Simulation summary

compound, system, functional, remark, ¹⁷O C_Q [MHz], EFG tensor asymmetry
a-InGaZnO4 (cooling rate 3 K/ps), "O atom (bonded to 3 Ga at 1.83 to 1.99 Å), sample 8, generated by quenching, no defect introduced", r2SCAN, such values missed their lab check; a learned potential made the glass, 5.49, 0.58